Computed values

Compound & System & Functional & Remark & Segregation energy from its most stable site in bulk Ru (negative if bound) (most stable site) [eV] \\
\hline
Ni at the (11-22)[1-100] symmetric tilt grain boundary in hcp Ru & 1.06 solute atoms per nm² & DFT-r2SCAN & this method missed its lab check & -0.17 \\